Simulation summary

Ni2CuPb (space group I4/mmm) by MS2 (remark: doubtful: it includes the strain energy of another functional's geometry) -> formation enthalpy 0.14 eV per atom
CaRh3GaGe (space group P-6m2) by HSE06 hybrid DFT (remark: doubtful) -> mean density of states in a window of roughly ±0.2 eV centred on EF 0.371 states/eV per atom